First-principles data

Crystal & System & Theory & α minus β electron population on the first reactant's atoms \\
\hline
gas-phase product complex V(N(CH$_{3}$)$_{2}$)Cl$_{3}$·Al(N(CH$_{3}$)$_{2}$)2Cl from the ligand exchange VCl$_{4}$ + Al(N(CH$_{3}$)$_{2}$)3 & spin multiplicity 2 & ωB97X-D3(BJ) & 1.17 \\